First-principles data

We ran r2SCAN-D4/SMD//B3LYP-D4 on the Si(NH$_2$)$_3$-NHSiH$_3$ + H2O reaction in aqueous solution (Si–N cleavage, silicon nitride cluster model) (+3 explicit H2O, pure H2O, associative) (remark: this method missed its lab check; ωB97M-V's Si-N barriers are far below those from measured etch rates) and found that its maximum Gibbs energy rise from the reactants or any minimum to a later transition state at 25 °C is 64.7 kJ mol⁻¹ and its log10 of the Eyring rate constant per bond (s⁻¹) in pure water at 25 °C is 1.5.

We ran ωB97M-V/SMD//B3LYP-D4 on Si–N bond cleavage by HF together with H$_3$O⁺ in the silicon nitride cluster model Si(NH$_2$)(OH)$_2$-NH$_2$ in aqueous solution (3 extra explicit H2O, [preassociated etchant] = 1 M, associative alternative to the lowest-energy path found) (remark: this method missed its lab check; ωB97M-V's Si-N barriers are far below those from measured etch rates) and found that its maximum Gibbs energy rise from the reactants or any minimum to a later transition state at 25 °C is 48.2 kJ mol⁻¹.

We ran ωB97M-V/SMD//B3LYP-D4 on the Ge-Si oxidation reaction of Ge(OH)$_3$-SiH$_3$ (a molecular model of SiGe) with aqueous peroxyacetic acid (1 M etchant, +3 explicit H2O, multi-step oxidation) (remark: this method missed its lab check; ωB97M-V's barriers for Ge and SiGe are far above those from measured etch rates) and found that its maximum Gibbs energy rise from the reactants or any minimum to a later transition state at 25 °C is 75.3 kJ mol⁻¹, its log10 of the Eyring rate constant per bond (s⁻¹) at 25 °C and 1 M etchant is -0.4 and its log_10 of the per-bond second-order Eyring rate constant (M⁻¹ s⁻¹) at 25 °C in the dilute limit is -0.4.

When the oxidation by aqueous H$_2$O$_2$ of the Si-Si bond at a (100)-like Si(OH)F-Si edge site of the H-terminated Si10 cage model of silicon (1 M etchant, +3 explicit H2O, multi-step oxidation) is calculated with r2SCAN-D4/SMD//B3LYP-D4 (remark: this method missed its lab check), the maximum Gibbs energy rise from the reactants or any minimum to a later transition state at 25 °C is 35.6 kJ mol⁻¹ and the log10 of the Eyring rate constant per bond (s⁻¹) at 25 °C and 1 M etchant is 6.6.

We ran PBE0-D3(BJ)/SMD//B3LYP-D4 on the Si–N bond-breaking step in wet etching of silicon nitride by aqueous HF (SiH-NH at one corner of a Si$_4$(NH)$_6$ cage cluster, H at the others) (adduct-free direct alternative to the lowest reaction path identified, at 1 M etchant with 3 more explicit waters) (remark: this method missed its lab check; the vibrations don't confirm a saddle; ωB97M-V's Si-N barriers are far below those from measured etch rates) and found that its maximum Gibbs energy rise from the reactants or any minimum to a later transition state at 25 °C is 19.9 kJ mol⁻¹.

When the aqueous Y(OH)$_2$(H$_2$O)-OY(OH)$_2$(H$_2$O) + H$_2$O$_2$ reaction (Y–O cleaved, etchant O–O bond preserved, Y$_2$O$_3$ cluster model) (3 additional explicit water molecules, 1 M etchant, alternative to the lowest pathway found, incoming group binds to the metal first) is calculated with LC-ωPBE-D3(BJ)/SMD//B3LYP-D4 (remark: this method missed its lab check; the metal has fewer neighbors than in many solids, so may react far more easily than its film; the metal may hold too few waters; ωB97M-V's barriers on metals are below measured ones; forms with a further bridge, which can be much lower, were left out), the maximum Gibbs energy rise from the reactants or any minimum to a later transition state at 25 °C is 52.8 kJ mol⁻¹.

We ran r2SCAN-D4/SMD//B3LYP-D4 on the aqueous cleavage of the Zr-O bond of Zr(OH)2F-OZr(OH)3 (a cluster model of ZrO2) by HF (3 further explicit waters, etchant at 1 mol/L, a path on which the metal first binds the new group) (remark: this method missed its lab check; another path, with a much lower barrier, may be taken instead; the metal has fewer neighbors than in many solids, so may react far more easily than its film; the metal may hold too few waters; ωB97M-V's barriers on metals are below measured ones; forms with a further bridge, which can be much lower, were left out) and found that its maximum Gibbs energy rise from the reactants or any minimum to a later transition state at 25 °C is 33.0 kJ mol⁻¹ and its log10 of the Eyring rate constant per bond (s⁻¹) at 25 °C and 1 M etchant is 7.0.

We ran r2SCAN-D4/SMD//B3LYP-D4 on Si-O bond breaking by H$_2$SO$_4$(aq) in SiO$_2$ modeled as a Si(OSiH$_3$)(OH)$_2$-OSiH$_3$ cluster (3 extra explicit H2O, [preassociated etchant] = 1 M, associative alternative to the lowest-energy path found) (remark: this method missed its lab check) and found that its maximum Gibbs energy rise from the reactants or any minimum to a later transition state at 25 °C is 82.4 kJ mol⁻¹.

When the aqueous cleavage of the Si-O bond of SiH(SiH3)2-OH (a cluster model of silicon) by HF2⁻ (extra explicit waters: 3, etchant: 1 M, mechanism: associative) is calculated with ωB97M-V/C-PCM//B3LYP-D4 (remark: this method missed its lab check), the maximum Gibbs energy rise from the reactants or any minimum to a later transition state at 25 °C is 52.3 kJ mol⁻¹ and the log10 of the Eyring rate constant per bond (s⁻¹) at 25 °C and 1 M etchant is 3.6.

When the aqueous cleavage of the Si-Si bond of Si(GeH3)2(OH)-SiH3 (a cluster model of SiGe) by OH⁻ (3 further explicit waters, etchant at 1 mol/L, associative path) is calculated with LC-ωPBE-D3(BJ)/SMD//B3LYP-D4 (remark: this method missed its lab check), the maximum Gibbs energy rise from the reactants or any minimum to a later transition state at 25 °C is 62.3 kJ mol⁻¹ and the log10 of the Eyring rate constant per bond (s⁻¹) at 25 °C and 1 M etchant is 1.9.

We ran ωB97M-V/SMD//B3LYP-D4 on the aqueous cleavage of the Si-Ge bond of SiH(OH)2-GeH3 (a cluster model of SiGe) by HF (3 further explicit waters, etchant at 1 mol/L, associative path) (remark: this method missed its lab check; ωB97M-V's barriers for Ge and SiGe are far above those from measured etch rates) and found that its maximum Gibbs energy rise from the reactants or any minimum to a later transition state at 25 °C is 53.5 kJ mol⁻¹, its log10 of the Eyring rate constant per bond (s⁻¹) at 25 °C and 1 M etchant is 3.4 and its log_10 of the per-bond second-order Eyring rate constant (M⁻¹ s⁻¹) at 25 °C in the dilute limit is 3.4.

We ran PBE0-D3(BJ)/SMD//B3LYP-D4 on the aqueous cleavage of the Si-N bond of Si(OH)-NH at a corner of the cage Si4(NH)6, whose other corners bear H (a cluster model of silicon nitride) by HF with H3O⁺ (3 further explicit waters, etchant at 1 mol/L, its parts already together, direct path with no adduct) (remark: this method missed its lab check; ωB97M-V's Si-N barriers are far below those from measured etch rates) and found that its maximum Gibbs energy rise from the reactants or any minimum to a later transition state at 25 °C is 22.9 kJ mol⁻¹ and its log10 of the per-bond transition state theory rate in s⁻¹ at 25 °C with 1 M preformed etchant complex is 8.8.

When Si–H bond cleavage in SiH(SiH$_3$)$_2$-H (Si cluster model) by H2O in aqueous solution (+4 explicit H2O, pure H2O, associative) is calculated with LC-ωPBE-D3(BJ)/SMD//B3LYP-D4 (remark: this method missed its lab check), the maximum Gibbs energy rise from the reactants or any minimum to a later transition state at 25 °C is 121.9 kJ mol⁻¹ and the log10 of the Eyring rate constant per bond (s⁻¹) in pure water at 25 °C is -8.6.

When the aqueous cleavage of the Si-N bond of Si(NH2)3-NH2 (a cluster model of silicon nitride) by NH2OH (by its O) (extra explicit waters: 3, etchant: 1 M, mechanism: associative) is calculated with PBE0-D3(BJ)/SMD//B3LYP-D4 (remark: this method missed its lab check; ωB97M-V's Si-N barriers are far below those from measured etch rates), the maximum Gibbs energy rise from the reactants or any minimum to a later transition state at 25 °C is 60.3 kJ mol⁻¹ and the log10 of the Eyring rate constant per bond (s⁻¹) at 25 °C and 1 M etchant is 2.2.

When the aqueous oxidation of the Si-Si bond of SiF-Si at a corner of a ten-atom cage cut from silicon and capped with H, as on a (111) face (a cluster model of silicon) by peracetic acid (3 further explicit waters, etchant at 1 mol/L, multistep oxidation) is calculated with LC-ωPBE-D3(BJ)/SMD//B3LYP-D4 (remark: this method missed its lab check), the maximum Gibbs energy rise from the reactants or any minimum to a later transition state at 25 °C is 104.0 kJ mol⁻¹ and the log10 of the Eyring rate constant per bond (s⁻¹) at 25 °C and 1 M etchant is -5.4.

We ran ωB97M-V/SMD//B3LYP-D4 on the aqueous cleavage of the Ga-As bond of Ga(OH)2(H2O)-AsH2 (a cluster model of GaAs) by acid hydrolysis with H3O⁺ (1 further explicit water, etchant at 1 mol/L, hydrolysis) (remark: this method missed its lab check; the metal has fewer neighbors than in many solids, so may react far more easily than its film; the metal may hold too few waters; with so few waters the separated reactants lie too high, so the etchant seems too reactive; ωB97M-V's barriers on metals are below measured ones) and found that its maximum Gibbs energy rise from the reactants or any minimum to a later transition state at 25 °C is 73.1 kJ mol⁻¹ and its log10 of the Eyring rate constant per bond (s⁻¹) at 25 °C and 1 M etchant is 0.0.